Simulation summary

| formula | space group | theory | remark | result |
|---|---|---|---|---|
| MgAt2 | No. 164 | rev-vdW-DF2 | - | volume per atom 37.4 A^3/atom |
| IrCu | No. 221 | revTPSS | doubtful: it includes the strain energy of another functional's geometry | ΔHf 0.31 eV per atom |